Simulation summary

scalar-relativistic r²SCAN gives the isolated neutral Mg–Ni diatomic system (lowest electronic state identified) a HOMO level at 0.15 Å separation of -3.50 eV, a HOMO level at 0.2 Å separation of -3.69 eV, a HOMO level at 0.25 Å separation of -3.57 eV, a HOMO level at 0.3 Å separation of -5.62 eV, a HOMO level at 0.35 Å separation of -5.36 eV and a HOMO level at 0.4 Å separation of -4.97 eV.